Simulation summary

At the HSE06 level, an Au substitutional on Ag (site 2 of 5) in Sn2CuAg5 (space group Fmm2) (1 out of 20) shows a density of states within about 0.4 eV of the Fermi energy of 0.241 states/eV per atom.
At the r2SCAN level, a neutral H interstitial in ZrTi2MoN2 (space group P2/m) (24-atom cell, from the pure elements) shows a formation enthalpy of -0.40 eV.
At the r2SCAN level, a neutral C vacancy (site 4 of 4) in Hf5Ta2C7 (space group C2/m) (42-atom cell, from the pure elements) shows a formation enthalpy of 1.49 eV.
According to HSE06, a Ni2TiHfSi2(11-20) slab (space group R3m) (4.0 Å thin film) has an ionisation energy of 4.07 eV.
At the r2SCAN level, a Se substitutional on S in WC-type HfS (1 out of 18) shows a density of states within about 0.4 eV of the Fermi energy of 0.089 states/eV per atom.
At the optB88-vdW level, a neutral Ba vacancy in LiBa2PtO6 (space group Fm-3m) (40-atom cell) shows a density of states within about 0.4 eV of the Fermi energy of 0.786 states/eV per atom.
According to HSE06+D3, a nanosheet of TeAsI (space group P21/m) (4L) has a calculated smallest direct gap of 1.393 eV.
At the HSE06 level, NiPt2Co (space group R-3m) (remark: doubtful: it includes the strain energy of another functional's geometry) shows a ΔEf of -0.38 eV atom⁻¹.
At the HISS level, RbSnCl3 (space group P21/m) shows a calculated Eg of 4.08 eV.
At the WC level, Pb7S5Se2 (space group P-1) (remark: doubtful) shows a directionally averaged hole effective mass (harmonic mean) of 0.125 m_e.
According to r2SCAN, an AuSrBa4(010) slab (space group P21/m) (12.5 Å thin film) has an E_vac − EF of 2.31 eV.
According to optB86b-vdW, a neutral Te interstitial in Mo2S3Te (space group P2/m) (24-atom cell, from the pure elements) (remark: doubtful: it includes the strain energy of another functional's geometry) has a formation enthalpy of 2.38 eV.
According to r2SCAN+D3(BJ)-ATM+SOC, a Mo substitutional on Ta in TaS2 (space group R-3m) (1 out of 8) (remark: doubtful: it includes the strain energy of another functional's geometry) has an energy of substitution of 1.50 eV.
According to HSE06, an Al5Zn2Ba(100) slab (space group Immm) (4.2 Å thin film) (remark: doubtful) has a density of states within about 0.2 eV of the Fermi energy of 0.482 states/eV per atom.
According to PBEsol, the (110) surface of ScZrZn2 (space group Fm-3m) (7.0 Å film) has a density of states within about 0.2 eV of the Fermi energy of 1.042 states/eV per atom.
According to optB88-vdW, a Cd substitutional on Cu (next to 8 Al and 3 Ni) in Al9Cu4Ni2 (space group P-3m1) (1 out of 12) has a density of states within about 0.4 eV of the Fermi energy of 0.244 states/eV per atom.
At the r2SCAN level, neutral interstitial B in RhRuBaP2 (space group I-4m2) (25-atom simulation cell) shows a greatest distance moved by any host atom of 0.137 Å.
At the GAM level, a GaBaLiP2(001) slab (space group C2/m) (8.3 Å thin film) shows a calculated Eg of 0.96 eV.
According to HSE06, SnRh2Ti (space group Immm) has a volume of 15.3 Å³/atom.
According to optPBE-vdW, a RhBa3C3N3(0001) slab (space group P63/m) (8.6 Å thin film) has an E_vac − EF of 2.45 eV.
At the PET-MAD-S 1.6+D3(BJ) (machine-learned potential) level, Hg3MgSeTe3 (space group P1) shows a volume of 33.0 Å³/atom.
At the r2SCAN+D3(BJ)-ATM level, RuWGe2 (space group Fm-3m) shows a ΔEf of 0.24 eV atom⁻¹.
At the PBEsol level, the (10-11) surface of AlB2-type MgB2 (space group P6/mmm) (10.6 Å film) shows a specific surface energy of 2.01 J/m^2.
At the rVV10 level, a neutral Mo monovacancy (next to 6 Te) in MoTaSe2Te2 (space group P3m1) (36-atom simulation cell) shows a density of states within about 0.4 eV of the Fermi energy of 0.658 states/eV per atom and a near-EF spin polarization of -0.88 %.
At the LDA level, a Zn8Pd(110) slab (space group I4/mmm) (11.5 Å thin film) shows a density of states within about 0.2 eV of the Fermi energy of 0.309 states/eV per atom.
According to BEEF-vdW, monazite-type LaAsO4 (space group P21/c) (remark: doubtful: it includes the strain energy of another functional's geometry) has a ΔEf of -2.41 eV atom⁻¹. In the lab, it shows a formation enthalpy of -1556.9 kJ/mol (298 K).
According to MEAM (force field), Zr5Ag (space group P4/mmm) has a shear modulus (VRH average) of 38.50 GPa, an isotropic Young's modulus in the Voigt–Reuss–Hill (VRH) scheme of 102.1 GPa, a C11 of 146.8 GPa, a C12 of 61.56 GPa, a C13 of 86.22 GPa and a C33 of 122.0 GPa.
According to r2SCAN, Pd2CuPt3Rh3Ti3 (space group P-1) has a ΔEf of -0.76 eV atom⁻¹.
According to r2SCAN, a neutral Sn monovacancy in Sn4PdPt (space group P4/mmm) (24-atom simulation cell) has a mean radial displacement of the defect's first coordination shell (positive outward) of 0.083 Å and a greatest distance moved by any host atom of 0.164 Å.
According to PBEsol, the (110) surface of Ag2PdSnF8 (space group P-1) (3.7 Å film) has an ionisation energy of 6.39 eV.
According to HSE06, a neutral Si monovacancy (site 2 of 3) in a sheet of SiAs (36-atom simulation cell) has an EA of 4.59 eV.
According to HSE06, a PbLiCsSe2(010) slab (space group C2/m) (9.0 Å thin film) has an ionisation energy of 3.96 eV.